Calculated properties

bond cleavage in Mo(NH)I* yielding Mo(NH)* and I* on the Mo/N-terminated (001) facet of β-phase Mo$_2$N | r2SCAN+rVV10//rev-vdW-DF2 (remark: this method puts whole depositions too far uphill; the program warned about an electronic state) | reaction energy relative to isolated adsorbed species, without coadsorbate interactions 0.36 eV
Ru(0001)-(2×2)-O (0.25 ML, hcp sites) after adsorption of 4.0 F/nm², removal of one surface atom as RuO2F2(g), periodic surface cell, 1.01 nm² in area | RPBE//r2SCAN+rVV10 (remark: not checked against measurements; an upper bound) | energy required for removal at the least strongly held site found, any ligands being taken from the surface 6.01 eV
Zn and Hf co-doped wurtzite GaN (16.7% and 16.7% of cation sites, respectively), (0001) film, +2% biaxial strain, one Ga$_{32}$Zn$_8$Hf$_8$N$_{48}$ SQS, single-domain | PBEsol (remark: the same calculation in r2SCAN+rVV10 missed its lab check) | effective piezoelectric coefficient d$_{33}$,f of a clamped film along the film normal 10.42 pm/V
a-In-Ga-Zn-O (In:Ga:Zn = 3:2:1) containing an H_i defect, q = -1, H–Ga = 1.53 Å, H–In = 2.32 Å, nearest O at 2.26 Å from H | r2SCAN (remark: a learned potential made the glass; this method's wavenumbers just missed their lab check) | harmonic ν$_{max}$ of H 2038 cm^-1 | H Bader charge -0.36 e
gas-phase dissociative electron attachment e⁻ + GaMe(NMe3) → Ga(NMe3) + CH3⁻ | B2GP-PLYP-D3(BJ)//ωB97X-D3(BJ) (remark: not checked against measurements) | thermochemical threshold E$_{th}$(0 K) 2.63 eV
wurtzite AlN with Zn on 16.7% of the cation sites and Hf on 16.7% of the cation sites, (0001) film at -2% biaxial strain, one quasi-random Al32Zn8Hf8N48 cell | LDA (remark: the same calculation in HSE06 missed its lab check) | calculated bandgap (counting any defect levels) 1.82 eV
zinc-blende indium monophosphide, iron substitutional on indium, -1 charge state with 4 unpaired e⁻ | r2SCAN + T-matrix (remark: not checked against measurements; the defect's scattering is probably a little low; a weak resonance can come from the cell's size; leaves out scattering by the defect's spin or reorientation) | resonance frequency for phonon scattering 2.9 THz
XeF$_2$/hydroxylated m-ZrO$_2$($\bar{1}$11), bridging OH density 4.5 nm⁻², coverage 0.75 per nm², reacted: split into Xe (unbound) and 2 × F (on Zr), 2 Xe-F bonds opened | r2SCAN+rVV10 (remark: not checked against measurements; other products may be lower) | E$_{ads}$ for reactive adsorption from the gas phase (negative if exothermic) -3.25 eV
beta-Si3N4 (space group P63/m), La on Si's site, with the pure elements as reservoirs | rev-vdW-DF2 with HSE06 band edges (remark: not converged with the cell's size; not checked against measurements) | formation energy with the Fermi level at midgap 3.22 eV | stable charge state q at midgap E$_F$ -1 e
the reaction HMe-amd* → Me-amd* + H* on Cu(111), HMe-amd: N,N'-dimethylacetamidine, Me-amd: N,N'-dimethylacetamidinate | RPBE//rev-vdW-DF2 (remark: not checked against measurements) | reaction energy relative to isolated adsorbed species, without coadsorbate interactions 0.26 eV
Hf$_{0.5}$Zr$_{0.5}$O$_2$ (polar orthorhombic Pca2₁) doped with Sr on 3.12% of the cation sublattice and charge-balanced by vacancies on 1.56% of O sites, (001)-oriented film at -2% biaxial strain, single Zr$_{16}$Hf$_{15}$SrO$_{63}$ special quasirandom structure | r2SCAN (remark: not checked against measurements) | mean strain-clamped static permittivity, electronic plus ionic 22.2 | static dielectric constant perpendicular to the film plane at constant strain 24.5 | orientationally averaged ε$_∞$ 4.83 | low-frequency dielectric constant along [100], the long axis, at constant strain 19.4 | static dielectric tensor component ε$_{22}$ at constant strain 22.6 | ε$_c$ at fixed strain (static, polar axis) 24.5
cobalt monoaluminide (space group Pm$\bar{3}$m), freestanding 0.85-nm-diameter nanowire oriented along the [110] direction, 20-atom Al$_{10}$Co$_{10}$ repeat unit | r2SCAN on rescaled PBEsol geometries (remark: this method missed its lab check on elements' work functions) | work function 4.29 eV
am-InGaZnO$_4$, O atom (bonded to 1 Ga and 2 Zn at 1.81 to 2.00 Å), pristine, quenched model 7 | r2SCAN (remark: such values missed their lab check; a learned potential made the glass) | nuclear quadrupole coupling constant C_Q of ¹⁷O 4.27 MHz | η$_Q$ 0.47
gas-phase dissociation GaCl2(OiPr) → GaCl(OiPr) + Cl | r2SCAN-D4//ωB97X-D3(BJ) (remark: not checked against measurements) | dissociation energy at 0 K 4.14 eV
Si(100)-(2×1), with one H on each dimer atom, surface Si atom (bonded to H and 2 Si, and to Si of the adsorbate; 0.1 Å above the adsorbate-free surface's top heavy atom; one of 2 alike) beside reacted SiH2 (inserted into a surface Si-Si bond), coverage 0.85 per nm² | PBEsol ΔSCF on r2SCAN+rVV10 geometries (remark: its lab check passed, but had no case like this; other products may be lower) | Si 2p3/2 core-level binding energy (CLBE, from the surface's pre-adsorption vacuum level, aligned to one measured peak) 104.22 eV | XPS chemical shift of Si 2p3/2 from the substrate component 0.22 eV
Ti replacing Ga, plus added H, near the interface of an amorphous Al$_2$O$_3$ layer on amorphous InGa$_3$Zn$_2$O$_8$, 2.2 angstroms inside the InGa$_3$Zn$_2$O$_8$ (amorphous) from interface 1 | HISS (remark: one site in one model; the glass itself may hold the carrier; the same calculation in HSE06 missed its lab check) | Fermi level above the amorphous InGa$_3$Zn$_2$O$_8$ VBM at which charge states +2 and +1 have equal formation energy 3.24 eV
gas-phase reaction Si(CF3)Cl3 → SiCl3 + CF3 | a collision-limit estimate on PBE0-D3(BJ) (remark: not checked against measurements) | log10 of an upper bound on the high-pressure rate constant in s⁻¹ at 200 °C -16.4 | log10 of an upper bound on the high-pressure rate constant in s⁻¹ at 300 °C -10.1 | log10 of an upper bound on the high-pressure rate constant in s⁻¹ at 400 °C -5.7
interstitial H near the interface of SiO2 on Si(001) under 1.5% biaxial compression, 8.3 Å into Si, measured from interface 1, 2 Si bonds (q = +1), 1 Si bonds (q = -1) | HISS (remark: one site in one model; a metastable level in HSE06; the same calculation in HSE06 missed its lab check) | thermodynamic charge-state transition energy (+1/0) from the top of the silicon valence band 1.05 eV | thermodynamic charge-state transition energy (0/-1) from the top of the silicon valence band 0.84 eV
wurtzite zinc monoxide (space group P6$_3$mc), vacancy on the zinc sublattice neighboring a copper substitutional on zinc, charge -1, spin 1, about Cs symmetry, nucleus: Zn with 4 O at 1.95 to 2.02 Å, 3.26 Å from the atom with the most spin, mean of 2 alike | PBEsol on HSE06 geometries | ⁶⁷Zn electric quadrupole coupling e²qQ/h 8.21 MHz | ∫(ρ↑ − ρ↓) dV over the atom's Voronoi cell 0.007 electrons
process e⁻ + Fe(OH)$_2$ → Fe(OH)⁻ + OH (DEA, gas phase) | B2GP-PLYP-D3(BJ)//ωB97X-D3(BJ) (remark: not checked against measurements) | thermochemical threshold E$_{th}$(0 K) 3.46 eV
reaction SiOC(CH3)(CHC(CH3)(O))* → acac* + Si* on Si-terminated NiSi2(111), acac: acetylacetonate | harmonic transition-state theory on rev-vdW-DF2 (remark: this method missed its lab check on barriers) | log10 k$_{fwd}$ (s⁻¹) at 200 °C 3.4 | log10 k$_{fwd}$ (s⁻¹) at 300 °C 5.3 | log10 k$_{fwd}$ (s⁻¹) at 400 °C 6.6 | 300 °C reverse rate constant per site at unit coverages, log10(k/s⁻¹) 5.8
bare W(110) versus amorphous SiO2 with 4.1 OH per nm², initial uptake of HfCl4 after the inhibitor 1,2,4-triazole (100 Pa; a full layer wherever it stays), precursor at 10 Pa | transition-state theory on optB88-vdW//r2SCAN+rVV10 (no better than guessing on published processes) (remark: r2SCAN+rVV10 missed its lab check on sticking probabilities; first steps on ideal surfaces, not a film's selectivity; one patch of a glass that a learned potential made; the slab has a lower form; this approach missed its lab check on selectivity; uptake on W(110) may be too high) | log10 of the uptake rate ratio of W(110) to SiO$_2$ at 150 °C 0.0 | log10 of the uptake rate ratio of W(110) to SiO$_2$ at 250 °C -0.1
Heusler Cu2HfAl (space group Fm-3m), averaged over orientations, single crystal with fully diffuse surfaces | r2SCAN + a Boltzmann size-effect model (remark: not checked against measurements; its bulk resistivity comes from a calculation that missed its lab check) | square-wire resistivity at 295 K and 5 nm linewidth 36.5 uOhm cm | square-wire resistivity at 295 K and 10 nm linewidth 24.3 uOhm cm | square-wire resistivity at 295 K and 20 nm linewidth 18.3 uOhm cm | square-wire resistivity at 295 K and 50 nm linewidth 14.9 uOhm cm
GaRhLi$_2$ (space group F$\bar{4}$3m) | RPBE (remark: not checked against measurements) | (ħω_p)² 39.0 eV²